Q: What does rev-vdW-DF2 give for IrCp(CO)2 adsorbed on Ir(211) precovered with 7.7 O per nm² (1.82 nm² cell) (remark: an adsorbed state may be short-lived)?
A: The shortest Ir(adsorbate)–Ir(surface) bond length is 2.72 Å, the shortest C–Ir bond length between adsorbate and surface is 1.99 Å, the d_max(Ir-C) within the adsorbate is 2.17 Å, the maximum C-C bond length within the adsorbate is 1.49 Å and the d_max(C-O) within the adsorbate is 1.18 Å.